Calculated properties

DFT (r2SCAN) run on hexagonal BaZnGe(0001) slab (P63/mmc, No. 194) finished: non-dissociative H2 adsorption energy with the r2SCAN functional = -0.09 eV
DFT (r2SCAN) run on orthorhombic CoTh3Te2(010) slab (Cmcm, No. 63) finished: non-dissociative H2 adsorption energy with the r2SCAN functional = -0.10 eV
DFT (r2SCAN) run on LaV3O9 (P21/m), (111) surface finished: non-dissociative H2 adsorption energy with the r2SCAN functional = -0.13 eV
DFT (r2SCAN) run on ZnAl2GeN4 (I-42m), (102) surface finished: non-dissociative H2 adsorption energy with the r2SCAN functional = -0.24 eV